SiO₂(0001) (α-quartz) with a surface hydroxyl density of 9.7 nm⁻² in the form of geminal silanols, etch step (*O)2Si(OH)2 + HF(g) + NH3(g) → (*O)SiF(OH)2 + *OH + NH3(g) (HF breaking the Si-O back bond, with NH3 as the proton's relay), periodic surface cell, 1.44 nm² in area / rev-vdW-DF2//r²SCAN+rVV10 (remark: not checked against measurements; a better way to the gas may need less) / energy to desorb the gaseous product: 0.56 eV